When a surface Hf atom (bonded to 6 O, and to O of the adsorbate; 1.8 Å below the adsorbate-free surface's top heavy atom; one of 2 alike) beside reacted CF3COOH (split into C2F3O2 (on Hf) and H (on O)) on hydroxylated monoclinic HfO2(-111) surface (2.3 terminal OH/nm², 2.3 bridging OH/nm²) (adsorption density 0.76 nm⁻²) is calculated with r2SCAN+rVV10 (remark: other products may be lower), the shortest bond length Hf-O is 2.06 Å, the longest bond length Hf-O is 2.25 Å and the bond length Hf-O (to the adsorbate) is 2.24 Å.

When a Hf atom (bonded to 4 O, and to O of the surface) of intact adsorbed Hf(OMe)4 on a-SiO2 with OH coverage of 4.1 nm⁻² (adsorption density 0.69 nm⁻²) is calculated with r2SCAN+rVV10 (remark: one small patch, and a learned potential made the glass; the surface is metastable, as it has a lower form), the shortest bond length Hf-O is 1.89 Å, the longest bond length Hf-O is 2.10 Å, the bond length Hf-O (to the surface) is 2.35 Å and the height above the adsorbate-free surface's top heavy atom is -0.6 Å.